crystal & space group & system & method & result \\
\hline
N$_3$Ti$_2$Y & P-3m1 & on the lattice of YHf2N3 & HSE06 hybrid DFT & frequency of the lowest Γ-point optical mode (negative values denote imaginary frequencies) 51.23 cm⁻¹ \\
Co$_2$Ga$_3$Mn & P4/mmm & - & r2SCAN meta-GGA & total magnetic moment per atom 0.43 μ_B/atom \\
GeOSr$_3$ & Imma & - & r2SCAN meta-GGA & conduction-band effective mass 0.14 m_0 \\
MgCdAs4 & F222 & 1 + 1 superlattice & r2SCAN meta-GGA & ΔH$_f$ -0.29 eV per atom \\
Br$_3$H$_2$ISc$_2$ & P3m1 & - & rVV10 & second-order elastic constant C$_{13}$ 9.55 GPa; second-order elastic constant C$_{33}$ 39.69 GPa; second-order elastic constant C$_{44}$ 6.78 GPa; Poisson's ratio (Voigt–Reuss–Hill average) 0.279 \\
CdZr2N & R-3m & on the lattice of MgZr2N & DFT (PBEsol) & basal-plane resistivity scaling figure of merit (ρ$_{0λ}$) 11.62 10⁻¹⁶ Ω m²; c-axis resistivity–mean free path product 16.06 10⁻¹⁶ Ω m² \\
Al$_2$As$_2$GaP & I-4m2 & +3.6% biaxial strain in the (001) plane, other dimensions held & HSE06 hybrid DFT & calculated band gap E$_g$ 1.80 eV \\
LuN$_4$Zr$_3$ & Pm-3m & - & DFT-LDA & DOS within ~0.2 eV of E$_F$ 0.275 states/eV per atom \\